DFT results

| formula | space group | system | functional | remark | result |
|---|---|---|---|---|---|
| orthorhombic Pd3Se2 | Cmcm, #63 | - | PBEsol | - | volume 16.7 Å³ per atom |
| Ag2Ga2SO3 | C2 | - | optPBE-vdW | - | hole mass (harmonic mean over directions) 2.149 m_e |
| tetragonal Fe5RhPt2 | I4/mmm, #139 | Mn atom occupying a Rh lattice site (Mn_Rh), site fraction 1/4 | r²SCAN | - | density of states within about 0.4 eV of the Fermi level 0.781 states/eV per atom; spin polarisation near the Fermi level -56.38 %; net spin moment of the cell 68.09 μB; largest spin moment on one atom 3.684 μB |
| tetragonal RhSbO4 | I41md, #109 | (100) slab, slab thickness = 9.8 Å | HSE06 | doubtful | computed smallest direct gap 0.650 eV |